[r2SCAN+SOC] Rb3Y3TiSe8 (space group R-3m): spin splitting ΔEVB = 0.00 meV, spin-splitting parameter α of the valence band = 0.00 eV Å, spin splitting ΔCB = 0.00 meV, CB spin-splitting coefficient α = 0.00 eV Å
[r2SCAN+SOC] Cl9In2Ta3 (space group C2/m): spin splitting ΔEVB = 0.00 meV, spin-splitting parameter α of the valence band = 0.00 eV Å, spin splitting ΔCB = 0.00 meV, CB spin-splitting coefficient α = 0.00 eV Å
[r2SCAN+SOC] RbNaHfBr6 (space group P-31c): spin splitting ΔEVB = 0.00 meV, spin-splitting parameter α of the valence band = 0.00 eV Å, spin splitting ΔCB = 0.00 meV, CB spin-splitting coefficient α = 0.00 eV Å
[r2SCAN+SOC] RbSe5Tl (space group Cm): spin splitting ΔEVB = 0.00 meV, spin-splitting parameter α of the valence band = 0.15 eV Å, spin splitting ΔCB = 67 meV
[r2SCAN+SOC] BaO8P2Zn2 (space group R-3): spin splitting ΔEVB = 0.00 meV, spin-splitting parameter α of the valence band = 0.00 eV Å, spin splitting ΔCB = 0.00 meV, CB spin-splitting coefficient α = 0.00 eV Å
[r2SCAN+SOC] Ag2CO3 (space group P31c): spin splitting ΔEVB = 0.00 meV, spin splitting ΔCB = 0.00 meV
[r2SCAN+SOC] Sn2SrTe3 (space group Pmc21): spin splitting ΔEVB = 110 meV, spin-splitting parameter α of the valence band = 1.0 eV Å, spin splitting ΔCB = 22 meV, CB spin-splitting coefficient α = 0.50 eV Å
[r2SCAN+SOC] Bi2MgO6Ti (space group P21/c): spin splitting ΔEVB = 0.00 meV, spin-splitting parameter α of the valence band = 0.00 eV Å, spin splitting ΔCB = 0.00 meV, CB spin-splitting coefficient α = 0.00 eV Å
[r2SCAN+SOC] F12Ga3Rb2Tl (space group R-3m): spin splitting ΔEVB = 0.00 meV, spin-splitting parameter α of the valence band = 0.00 eV Å, spin splitting ΔCB = 0.00 meV, CB spin-splitting coefficient α = 0.00 eV Å
[r2SCAN+SOC] AsCaO3 (space group P-1): spin splitting ΔEVB = 0.00 meV, spin-splitting parameter α of the valence band = 0.00 eV Å, spin splitting ΔCB = 0.00 meV, CB spin-splitting coefficient α = 0.00 eV Å
[r2SCAN+SOC] F6In2Zr (space group P-3m1): spin splitting ΔEVB = 0.00 meV, spin-splitting parameter α of the valence band = 0.00 eV Å, spin splitting ΔCB = 0.00 meV, CB spin-splitting coefficient α = 0.00 eV Å
[r2SCAN+SOC] Li2O6Pb2W (space group P-3): spin splitting ΔEVB = 0.00 meV, spin-splitting parameter α of the valence band = 0.00 eV Å, spin splitting ΔCB = 0.00 meV, CB spin-splitting coefficient α = 0.00 eV Å